At the DFT (PBE) level, Zn2CaSi2 [I4/mmm, no. 139] shows a net spin moment of 0.00 μB per atom.

At the DD-r²SCANH with spin-orbit coupling level, Tl4BSe3Br [R3m, no. 160] shows a calculated band gap of 2.05 eV.

At the DFT (PBEsol) level, GaTi2N [P63/mmc, no. 194] shows a net spin moment of 0.00 μB per atom.

According to DFT (PBEsol), Mg2ErNa [Fm-3m, no. 225] has a ρ_calc of 3.76 g/cc and a D(EF) of 0.88 per eV per atom.

At the DD-r²SCANH with spin-orbit coupling level, LiRaBr3 [Pm-3m] shows a calculated band gap of 5.91 eV.

According to PBEsol, harmonic, Sc2ON [R-3m, no. 166] (element: Sc) has a PBEsol rms displacement of Sc along one axis at 298 K of 0.056 Å.

According to r²SCAN+U, AlCoLi2O4 [C2/m, no. 12] has a volume of 8.0 Å³ per atom.

At the r²SCAN+rVV10 level, BiSI (bismuth sulfoiodide) [Pnma, no. 62] shows a lowest optical phonon frequency of 9 cm⁻¹ and an ω_max(Γ) with LO–TO splitting of 291 cm⁻¹.

According to r²SCAN+rVV10, SrSeO3 [P21/m] has a lowest optical phonon frequency of 79 cm⁻¹, an ω_max(Γ) with LO–TO splitting of 827 cm⁻¹, a total width of the hyperbolic bands of 369 cm⁻¹ and a frequency of the softest polar mode of 79 cm⁻¹.

At the DFT (r2SCAN) level, In4CaP4 [P63mc, no. 186] (no spin) shows a ρ_calc of 4.54 g/cc and an E_coh per atom of 3.38 eV atom⁻¹.

According to r²SCAN+U, Sm2CoAlO6 [P21/c] has a volume of 10.5 Å³ per atom.

At the r²SCAN, of the electrons alone level, NbKB2O6 [Cm, no. 8] shows a refractive index (RI) of 1.771 and a birefringence of 0.115.